{"compound": "Ba2BiSbTe5", "space_group": "Cmc21", "method": "r2SCAN+rVV10", "Ba-5d N(E_F) per eV per Ba atom": 0.025, "Bi-6s N(E_F) per eV per Bi atom": 0.001, "Bi-6p N(E_F) per eV per Bi atom": 0.13, "Sb-5s N(E_F) per eV per Sb atom": 0.035, "Sb-5p N(E_F) per eV per Sb atom": 0.12, "Te-5s N(E_F) per eV per Te atom": 0.006}
{"compound": "Mg2Pd6BAs", "space_group": "P-1", "method": "DFT (r2SCAN)", "Pd-4d N(E_F) per eV per Pd atom": 0.23, "B-2p N(E_F) per eV per B atom": 0.32, "As-4s N(E_F) per eV per As atom": 0.057, "As-4p N(E_F) per eV per As atom": 0.64}